Computed values

[r2SCAN+rVV10//rev-vdW-DF2] SiHCl2/RhSi(011) (MnP-type, b < a < c setting, Si-terminated) with 8.8 Cl/nm² preadsorbed, 1.58 nm² cell (remark: the same calculation in rev-vdW-DF2 missed its lab check on clean surfaces; the layer rearranges into a higher form than its reference, and a lower one may exist; an adsorbed state may be short-lived): formation energy (against HCl(g), SiH4(g) and H2(g)) = -2.06 eV, change in adsorption energy from the clean surface (positive if weaker) = 1.17 eV
[r2SCAN ΔSCF on r2SCAN+rVV10 geometries] bare monoclinic ZrO2(-111), Cl atom (in CH3Cl2Si; bonded to Si, and to Zr of the surface; one of 2 alike) of reacted SiMeCl3 (split into CH3Cl2Si (on O and Zr) and Cl (on Zr)), coverage 0.75 per nm² (remark: not checked against measurements; other products may be lower): core-level Cl 2p3/2 binding-energy shift (relative to Cl bonded to Si in gaseous SiMeCl3) = -0.90 eV, initial-state part of the Cl 2p3/2 shift (relative to Cl bonded to Si in gaseous SiMeCl3) = 0.45 eV, final-state (screening) part of the Cl 2p3/2 shift (relative to Cl bonded to Si in gaseous SiMeCl3) = -1.35 eV
[RPBE] H diffusion along the Σ9 (221)[1-10] STGB in fcc Ir (remark: the same calculation in r2SCAN missed its lab check): segregation energy from its most stable site in bulk Ir (negative if bound) = -0.78 eV
[HSE06 hybrid DFT] substitutional Se on the S site in a freestanding puckered GeS monolayer (remark: not checked against measurements): formation energy when neutral (from solid Se and α-S) = 0.11 eV
[r2SCAN+rVV10] amorphous GeS2, reaction Ge-S + HBr → Ge-Br + H-S of one molecule with one Ge-S bond, at one 2.21 Å bond picked for a low transition state, with the attacked Ge bonded to 4 S, and the leaving S to 2 Ge at an angle of 99° to the bond, at the transition state (remark: a learned potential made the glass; the attacked bond doesn't fully break): Bader charge of the attacked Ge = 1.39 e, Bader charge of the leaving S = -0.44 e, Bader charge of the molecule's Br = -0.59 e, Bader charge of the transferred H = 0.20 e
[HSE06 hybrid DFT] interstitial O near the interface of amorphous Al2O3 on amorphous SiO2, 3.4 Å into the amorphous Al2O3 from interface 1, bonded to 1 O + 1 Si at charge +1, bonded to 2 Si at charge -2 (remark: one site in one model; includes a wider rearrangement of the stack; the defect moves or rebonds away from this site; not converged with the cell's size; an unsure charge correction; its depth differs with its charge; this method missed its lab check): effective correlation energy U (charge -1) = -2.70 eV
[harmonic transition-state theory on r2SCAN+rVV10//rev-vdW-DF2] Al(C2H5)3* → Al(C2H5)2* + C2H5* on acac-precovered (1.2 nm⁻²) Al/Ni-terminated NiAl(110), 1.64 nm² cell, acac: acetylacetonate (remark: the same calculation in rev-vdW-DF2 missed its lab check on clean surfaces' barriers; may be too fast, as any rise to the separated fragments isn't counted): log10 of the forward rate constant in s⁻¹ (200 °C) = 9.9, log10 of the forward rate constant in s⁻¹ (300 °C) = 10.4, log10 of the forward rate constant in s⁻¹ (400 °C) = 10.7, log10 of the reaction probability per collision from the gas (300 °C, if the layer doesn't block it) = 0.0
[r2SCAN meta-GGA] 2H-WSe2, point defect H_i, net spin 0 μB at charge +1 and 1 μB at charge 0 (remark: from an extrapolated curve; such values missed their lab check): relaxation energy (charge 0, from the geometry of charge +1) = 0.05 eV, Huang Rhys factor (charge 0, from the geometry of charge +1) = 6.2
[r2SCAN+rVV10] Si2H6/chlorinated m-HfO2(-111) with 2.3 terminal + 6.9 bridging Cl nm⁻², coverage 0.76 per nm², intact (remark: some Bader basins are ill defined): net Bader charge on the adsorbate = 0.01 e
[GGA-PBEsol] Ru(0001)-(2×2)-O (hcp hollow, 1/4 ML), band of the skeletal bend at CH bonded to two C and Pt (mixed with the symmetric Pt-C stretch of CH3 bonded to Pt; the higher in wavenumber of 2 such; one mode per cell) at the reacting site after the step Pt(MeCp)Me3 → Pt(MeCp)Me2* + Me*, 1.0 nm² cell (remark: not checked against measurements; the product may have lower forms): infrared intensity (per cell, field normal to the surface) = 0.7 km/mol
[transition-state theory with Eckart tunneling on ωB97M-V//ωB97X-D3(BJ)] gas-phase ligand exchange W((CH3)3CN)2(N(CH3)2)2 + SiH2Cl2 → W((CH3)3CN)2(N(CH3)2)Cl + SiH2ClN(CH3)2 (remark: not checked against measurements; overstated, as the saddle lies below the reactants): log10 of the reaction probability per collision (100 °C, high-pressure limit) = -8.9, log10 of the reaction probability per collision (200 °C, high-pressure limit) = -8.7, log10 of the reaction probability per collision (300 °C, high-pressure limit) = -8.5, log10 of the reaction probability per collision (400 °C, high-pressure limit) = -8.4
[GGA-PBEsol] low-cristobalite SiO2(101) (single-silanol coverage: 4.9 nm⁻²), band of the O-H stretch of hydrogen-bonded OH bonded to Al and Si (one mode per cell) at the reacting site after the step O-SiMe3* + AlMe3 → O-AlMe2* + SiMe4 (earlier: SiMe3(NMe2) binds at O-H and loses NMe2 as HNMe2), 1.6 nm² cell (remark: the product may have lower forms): mean length of the stretching bonds = 0.999 Å